Calculated properties

Within MGGAC, the (100) face of Sb2ScY (space group Pmmn) (8.4 Å thick layer) is found to have a density of electronic states g(E) within roughly 0.2 eV on either side of the Fermi level of 0.100 states/eV per atom. The (110) face of Fe4MnNi4Pt (space group P4mm) (7.2 Å thick layer) was studied in r2SCAN meta-GGA, where its total magnetic moment per atom equals 1.94 μB/atom. The (10-10) surface of In2Se (space group P-3m1) (10.5 Å film) was studied in HSE06 hybrid DFT, where its calculated band gap Eg equals 0.00 eV. Within MACE-MPA-0 (machine-learned potential), C3Nb3Ti (space group R3m) (remark: without LO-TO splitting) is found to have an ω_max(Γ) of 619 cm^-1. Within HSE06 hybrid DFT, Al-site Sn (Sn(Al)) (site 2 of 2) in Al4As7Ga4P (space group R3) (substitution level 1/8) (remark: doubtful: a hybrid seldom loses a moment, so this one has probably kept a false state from its start) is found to have a total spin magnetic moment of the cell of 0.000 μB and a maximum site-projected spin moment of 0.000 μB. Cu2GeS3 (space group Imm2) was studied in DFT-LDA, where its density of electronic states g(E) within roughly 0.4 eV on either side of the Fermi level equals 0.142 states/eV per atom. Within r2SCAN meta-GGA, the (100) face of ordered In0.4Al0.6Sb (space group I-4m2) (8.9 Å thick layer) is found to have an ionisation energy of 4.94 eV. Within HSE06 hybrid DFT, Ga5PAs3Sb (space group Cm) is found to have a formation energy from the elements of -0.41 eV per atom. Within r²SCANh, CuO7P2Zn (space group C2) is found to have a calculated energy gap between occupied and unoccupied states of 2.703 eV and a maximum site-projected spin moment of 0.789 μB. Mo2NbTe8Ti (space group Pmm2) was studied in HSE06 hybrid DFT, where its density of electronic states g(E) within roughly 0.4 eV on either side of the Fermi level equals 0.389 states/eV per atom. Within optB88-vdW, AgBaZn2 (space group R-3m) (remark: doubtful: it includes the strain energy of another functional's geometry) is found to have a formation energy from the elements of -0.24 eV per atom. Within HSE06 hybrid DFT, Ga-site Al (Al(Ga)) in Ga2Se2Te (space group I4_1md) (Al doping level: 25%) is found to have a length of lattice vector a of 7.342 Å, a c lattice constant of 10.87 Å, an avg. dopant–NN distance (4 neighbors) of 2.466 Å and a relative change in volume per atom of -0.315 %.